Computed values

SrCu3Ge2 (C2/m), (110) surface, 3.9 Å film; r2SCAN+D3(BJ)-ATM; workfunction 3.37 eV
Mn$_{2}$PtNi$_{9}$ (Cmmm), neutral Pt-on-Ni antisite (site 4 of 4), cell size N$_{atoms}$ = 24; r2SCAN meta-GGA; mean density of states in a window of roughly ±0.4 eV centred on E$_{F}$ 0.801 states/eV per atom; spin polarization near E$_{F}$ -51.66 %; net μ$_{spin}$ per cell 28.27 μ_B; highest spin magnetic moment among all atomic sites 3.690 μ_B
Pb2SnSSe2 (P-3m1); HSE06 hybrid DFT; computed width of the largest electronic gap close to E$_{F}$ 0.413 eV; computed energy gap between occupied and unoccupied states 0.413 eV
(001)-oriented Al$_{2}$V$_{2}$O$_{7}$ surface (C2/c), film 9.7 angstroms in thickness; HSE06 hybrid DFT; computed E$_{gap}$ 2.64 eV
beta-arsenic tritelluride, substitutional Na on the As site, site fraction 1/14; HSE06+D3(BJ); computed width of the largest electronic gap close to E$_{F}$ 0.467 eV; computed energy gap between occupied and unoccupied states 0.000 eV [measured: undoped As2Te3 (amorphous): optical gap 0.83 eV (298 K, Tauc gap)]
Ti5Hf2C2N5 (C2/m), neutral Ti vacancy (site 2 of 3), 42-atom cell, from the pure elements; DFT (PBEsol) (remark: doubtful); E$_{f}$ 4.45 eV
Co$_{3}$Ga$_{2}$Al (P4/mmm), neutral Al-site vacancy, vs. pure elements, 24 atoms/cell; DFT (PBEsol); E$_{f}$ 3.17 eV
BaMgGa (P4/nmm); DFT-LDA; mean density of states in a window of roughly ±0.4 eV centred on E$_{F}$ 0.729 states/eV per atom
VNi2Si3 (P-4m2), Ti substituting for V, 1 in 4; optB88-vdW; mean density of states in a window of roughly ±0.4 eV centred on E$_{F}$ 0.561 states/eV per atom
Cs$_{2}$CaZn$_{2}$S$_{4}$ (C2/m); PET-OMAD-S+D3(BJ) (machine-learned potential); ΔE$_{f}$ -1.42 eV per atom
HfSn$_{2}$S$_{4}$Se$_{2}$ (C2/m); rVV10; isotropic shear modulus μ (Hill approximation) 18.79 GPa; Young's modulus (Voigt–Reuss–Hill average) 47.76 GPa; VRH Poisson's ratio 0.271
Nb$_{2}$Fe$_{3}$Co (P6$_{3}$/mmc); DFT (PBEsol); mean density of states in a window of roughly ±0.4 eV centred on E$_{F}$ 1.301 states/eV per atom; spin polarization near E$_{F}$ 7.60 %; highest spin magnetic moment among all atomic sites 0.979 μ_B